Calculated properties

| Formula | Space group | Case | Theory | Result |
|---|---|---|---|---|
| Au2Co2Ti3Hf | Cm | - | DFT-PBEsol | theoretical band gap 0.00 eV |
| C18H4I4N4S4 | P-1 | - | r2SCAN+D3(BJ) | volume 16.0 Å³/atom |
| LiYO2 | P63/mmc | - | DFT-r2SCAN | hole mass (harmonic mean over directions) 1.393 m_e; median energy of the optical transitions 9.247 eV |
| Ni7PdIn4 | P-6m2 | - | DFT-r2SCAN | volume 14.2 Å³/atom |
| C38-type AlMnGe | - | -1.5% biaxial strain in the (001) plane | SevenNet-l3i5 (machine-learned potential) | energy relative to the unstrained cell 4.578 meV/atom; mean in-plane stress, positive in tension -3.327 GPa |
| La2SbSe | Fd-3m | +2.4% biaxial strain in the (001) plane, other dimensions held | DFT-r2SCAN | mean distance to the nearest neighbour 3.146 Å; shortest distance from Se to its first shell of neighbours 3.123 Å; longest distance from Se to its first shell of neighbours 3.214 Å |
| CoCr | Pnma | at 5 GPa | DFT-PBEsol | volume 10.4 Å³/atom |
| C28H24N2O4S4 | P-1 | - | HSE06+D3 | theoretical band gap 1.93 eV |